DFT results

BaZn₄Si₃ (space group P4/mmm)
functional: DFT (PBEsol)
elastic stiffness coefficient c33: 136.4 GPa
elastic stiffness coefficient c44: 54.22 GPa
Hill-averaged Poisson ratio: 0.250
polycrystalline P-wave velocity: 4.983 km s⁻¹
transverse elastic wave velocity in the polycrystal: 2.876 km s⁻¹
Debye temperature (elastic): 360.2 K

WV₂C₂ (space group R3̄m)
functional: HSE06 hybrid DFT
elastic stiffness coefficient c33: 481.3 GPa
elastic stiffness coefficient c44: 108.8 GPa
Hill-averaged Poisson ratio: 0.281
polycrystalline P-wave velocity: 6.986 km s⁻¹
transverse elastic wave velocity in the polycrystal: 3.853 km s⁻¹
Debye temperature (elastic): 583.2 K